First-principles data

compound  symmetry  method  formation enthalpy [eV atom⁻¹]
W4GaB4  Immm  DFT-PBEsol  -0.3
SrCuInS3  Cmcm  r2SCAN+rVV10  -1.2
KNaBaO2  P-3m1  r2SCAN+rVV10  -1.9
NiInTe4  P2/m  r2SCAN+rVV10  -0.2